Task: estimate the r²SCAN+rVV10 result for Zr3Li4O8 [C2/m].
Answer: volumetric mass density 4.31 g/cm3, E_compound − E_competing phases 150 meV/atom and cohesive energy of the solid 6.15 eV/atom

Q: What does DFT (r2SCAN) give for TaLi7O6 [P1]?
A: The volumetric mass density is 4.33 g/cm3, the E_compound − E_competing phases is 15 meV/atom and the cohesive energy of the solid is 4.96 eV/atom.

Q: What does r²SCAN+rVV10 give for Zn3Te2Se [Cc]?
A: The volumetric mass density is 5.61 g/cm3, the E_compound − E_competing phases is 13 meV/atom and the cohesive energy of the solid is 2.73 eV/atom.

Task: estimate the DFT (r2SCAN) result for La2Si3O9 [P63/m].
Answer: volumetric mass density 4.15 g/cm3, E_compound − E_competing phases 43 meV/atom and cohesive energy of the solid 6.73 eV/atom

Q: What does DFT (r2SCAN) give for HfZrO4 [P21]?
A: The volumetric mass density is 7.92 g/cm3, the E_compound − E_competing phases is 0 meV/atom and the cohesive energy of the solid is 7.67 eV/atom.

Task: estimate the r²SCAN+rVV10 result for Cd3Te2Se [Cmc21].
Answer: volumetric mass density 5.73 g/cm3, E_compound − E_competing phases 7 meV/atom and cohesive energy of the solid 2.52 eV/atom

Task: estimate the DFT (r2SCAN) result for InNa3O3 [P-1].
Answer: volumetric mass density 3.62 g/cm3, E_compound − E_competing phases 57 meV/atom and cohesive energy of the solid 3.62 eV/atom

Task: estimate the DFT (r2SCAN) result for Ga3ZnZr3 [C2/m].
Answer: volumetric mass density 7.09 g/cm3, E_compound − E_competing phases 12 meV/atom, cohesive energy of the solid 4.50 eV/atom and density of states at the Fermi level 0.45 per eV per atom

Q: What does DFT (r2SCAN) give for Ba3NaO [Amm2]?
A: The volumetric mass density is 3.17 g/cm3, the E_compound − E_competing phases is 55 meV/atom, the cohesive energy of the solid is 3.09 eV/atom and the density of states at the Fermi level is 0.67 per eV per atom.

Q: What does DFT (r2SCAN) give for Zr2CAs [P63/mmc]?
A: The volumetric mass density is 6.78 g/cm3, the E_compound − E_competing phases is 29 meV/atom, the cohesive energy of the solid is 6.60 eV/atom and the density of states at the Fermi level is 0.51 per eV per atom.

Q: What does DFT (r2SCAN) give for ZnIr2W [Pmmm]?
A: The volumetric mass density is 18.29 g/cm3, the cohesive energy of the solid is 6.18 eV/atom and the density of states at the Fermi level is 0.427 per eV per atom.

Q: What does DFT (r2SCAN) give for AlAuY [Pnma]?
A: The volumetric mass density is 8.36 g/cm3, the E_compound − E_competing phases is -60 meV/atom, the cohesive energy of the solid is 4.59 eV/atom and the density of states at the Fermi level is 0.50 per eV per atom.

Q: What does DFT (r2SCAN) give for AuLa2 [Pnma]?
A: The volumetric mass density is 8.58 g/cm3, the E_compound − E_competing phases is -13 meV/atom, the cohesive energy of the solid is 4.39 eV/atom and the density of states at the Fermi level is 0.89 per eV per atom.

Task: estimate the r²SCAN+U result for V8Ni2O15 [C2/c].
Answer: volumetric mass density 5.10 g/cm3, E_compound − E_competing phases 19 meV/atom and density of states at the Fermi level 0.14 per eV per atom

Task: estimate the DFT (r2SCAN) result for WNa3N3 [P21/c] (NM calculation).
Answer: volumetric mass density 4.49 g/cm3 and cohesive energy of the solid 4.17 eV/atom

Q: What does DFT (r2SCAN) give for Al24CoB7N32 [P1]?
A: The volumetric mass density is 3.28 g/cm3, the E_compound − E_competing phases is 214 meV/atom and the cohesive energy of the solid is 5.80 eV/atom.